V_OH defect (one H inside an O vacancy) in a-In-Ga-Zn-O with In:Ga:Zn = 2:3:1, 24 sampled electron trap sites, E_F at the CBM | DD-PBE0 (remark: a learned potential made the glass; not checked against measurements) | share of sites whose stable charge is +1 67 % | share of sites whose stable charge is -1 33 %
interstitial H in amorphous In2O3, 28 sampled sites that can trap electrons, Fermi level at the conduction band minimum | r2SCAN (remark: a learned potential made the glass) | share of sites whose stable charge is +1 100 %